DFT results

With WC, we obtain for beta-chromic phosphate (opposite spins on successive (001) layers) a net magnetic moment of 0.0 μB per atom. Calculations on MnS6F2 [C2/m] (opposite spins on successive (001) layers) with HSE06 yield a net magnetic moment of 0.0 μB per atom.